First-principles data

- surface reaction SiH(CH3)3(ads) → SiH(CH3)2(ads) + CH3(ads) on Ir(111) at an initial CH3 coverage of 7.8 nm⁻², simulation cell of 1.03 nm² in the surface plane: harmonic transition-state theory on rev-vdW-DF2 (remark: this method missed its lab check on clean surfaces' barriers; only an estimate, as no saddle converged; may be too fast, as any rise to the separated fragments isn't counted) log₁₀ of the forward rate constant k_f (s⁻¹) at 200 °C -19.5, log₁₀ of the forward rate constant k_f (s⁻¹) at 300 °C -14.2, log₁₀ of the forward rate constant k_f (s⁻¹) at 400 °C -10.4, log10 γ (reaction probability per gas-phase collision with the surface, no blocking by the layer, 300 °C) -27.1
- OH-terminated amorphous InGaZnO4 (6.9 OH nm⁻²), band of the Al-O stretch of OH bonded to Al and In (mixed with the Al-O stretch of O bonded to Al and two Zn; one mode per cell) at the reacting site after the step O-H* + O-AlCl2* → (O)2AlCl* + HCl (earlier: AlCl3 monomer binds at O-H and loses Cl as HCl), lateral cell size 1.2 nm²: r2SCAN+rVV10 (remark: one small patch, and a learned potential made the glass; other bonds also changed, which the equation doesn't show; the product may have lower forms) d_avg of the bonds involved in the stretching mode 1.764 angstrom, longitudinal Cartesian force constant between the bonded atoms 15.8 eV/Å², assigned motion's contribution to the vibrational band 67 %